DFT results

With r2SCAN with spin–orbit coupling, we obtain for positive charge carriers (holes) in ScCu2YTe4 (P2/m) (remark: The undoped crystal's own electrons and holes change the coefficient by 10 μV/K or more up to 10¹⁸ per cm³ at 300 K, up to 10¹⁹ at 600 K and up to 10²⁰ at 900 K, and the second set's often at heavier doping and lower temperature too. Those values hang on the gap, and on giving electrons and holes the same relaxation time. r2SCAN usually makes a gap too narrow. HSE06 gives these bands a gap of 0.49 eV) a highest power factor over relaxation time (300 K) of 4.1 ×10¹⁰ W/(m K² s), a highest power factor over relaxation time (600 K) of 13 ×10¹⁰ W/(m K² s) and a highest power factor over relaxation time (900 K) of 24 ×10¹⁰ W/(m K² s). With r2SCAN+rVV10 and r2SCAN, we obtain for Ca3GeSe4 (Pmm2) a largest longitudinal e of 1.23 C/m², a largest longitudinal d of 12.6 pC/N, a largest shear d of 32.7 pC/N, a size of hydrostatic d of 3.9 pC/N, a largest longitudinal g of 46.8 mV m/N and a largest thickness coupling k2 of 4.0 %. Calculations on n-type carriers in PdGeS (Pca2_1) with HSE06 with spin–orbit coupling yield a highest power factor over relaxation time (300 K) of 6.5 ×10¹⁰ W/(m K² s), a highest power factor over relaxation time (600 K) of 23 ×10¹⁰ W/(m K² s) and a highest power factor over relaxation time (900 K) of 47 ×10¹⁰ W/(m K² s). Calculations on orthorhombic Ag2SO4 with r2SCAN yield a highest phonon frequency of 1122 cm-1, a highest longitudinal phonon frequency at gamma of 1122 cm-1, a mean phonon frequency of 386 cm-1, a Debye temperature of the mean phonon frequency of 740 K, a widest phonon gap of 338 cm-1 and a zero point energy of 71.7 meV/atom.